{"compound": "low-density non-crystalline InGaZnO4 (mass density 5.53 g/cm³)", "system": "Zn atom (bonded to 4 O; 3.51 Å from the defect) at an O vacancy (charge 0; the missing O was bonded to 1 In, 1 Ga and 1 Zn; nearest metals Zn at 1.4 Å, Ga at 1.7 Å, In at 1.9 Å, Zn at 2.8 Å and Zn at 3.4 Å)", "method": "LAK on r2SCAN geometries", "remark": "such values missed their lab check; a learned potential made the glass", "QCC C_Q for Zn-67 [MHz]": 34.4}